Simulation summary

| formula | method | remark | electron barrier [eV] | hole barrier [eV] |
|---|---|---|---|---|
| Fd-3m LiZn(111) on Pnma Sn2S3(001) | r²SCAN+rVV10 with HSE06 band edges | this method failed a lab check: a barrier's change between two metals on one substrate | 0.44 | 0.78 |
| cubic TbAs(100) contact on cubic Cu₃NbSe₄(100) | r²SCAN+rVV10 with HSE06 band edges | this method failed a lab check: a barrier's change between two metals on one substrate; 4f levels left out | 0.58 | 1.56 |
| TaN(10-11) (P-6m2) contact on orthorhombic Sn₂S₃(001) | r²SCAN+rVV10 with HSE06 band edges | this method failed a lab check: a barrier's change between two metals on one substrate | 0.94 | 0.29 |
| I4/mmm WSi2(101) on R-3m B6O(10-11) | r²SCAN+rVV10 with HSE06 band edges | this method failed a lab check: a barrier's change between two metals on one substrate | 1.43 | 1.37 |